Simulation summary

Within rev-vdW-DF2, MoO₂(CH₃)Cl* → MoO₂Cl* + CH₃* on Mo(321) (remark: the barrier may be too low, as DFT didn't follow the whole path) is found to have a molybdenum-carbon distance in the activated complex (bond being broken) of 2.97 angstrom, an imaginary frequency of the transition state (magnitude, rigid slab) of 160 1/cm, a total net Bader charge of the adsorbed species in the TS geometry of -2.37 e and an E_ZPE(TS) − E_ZPE(IS) of -0.04 eV.